DFT results

| formula | symmetry | case | method | remark | formation energy with Fermi level in mid gap [eV] |
|---|---|---|---|---|---|
| GaInCuAgTe4 | I-4 | missing Ga atom, at the defect's most favorable μ limit | r2SCAN+rVV10 with HSE06 band edges | further charges may be stable | 1.31 |